Calculated properties

We ran r²SCAN+U on VSnO4 in #2 (remark: the magnetic order is undecided) and found that its largest atom-resolved magnetic moment is 0.81 μ_B and its μ_0M_s is 0.18 T.